Simulation summary

| Compound | Case | Theory | Remark | Result |
|---|---|---|---|---|
| •Si≡C3 defect near the SiO2/4H-SiC(11-20) interface | 0.8 Å into the 4H-SiC from interface 1, total charge 0, reaction: Si-H + H′2 → Si-H′ + HH′ | r2SCAN + harmonic transition-state theory | one path at one site in one model; an end point may not be fully relaxed; the path dips below its end; the products have a lower arrangement; only H's modes are counted; no tunnelling; the same calculation in HSE06 missed its lab check | kinetic isotope effect on the reverse rate, hydrogen over deuterium (at 125 °C) 1.9; kinetic isotope effect on the reverse rate, hydrogen over deuterium (at 400 °C) 2.0 |
| O vacancy with added H near the interface of orthorhombic Hf0.5Zr0.5O2(100) on amorphous SiO2 | 5.9 Å into the orthorhombic Hf0.5Zr0.5O2 from interface 1 | HSE | one site in one model | net spin moment (charge state +1) 0.00 μB; length of the H atom's shortest bond, to Zr (charge state +1) 2.122 Å; intrinsic atomic orbital (IAO) charge of the H atom (charge state +1) -0.36 e |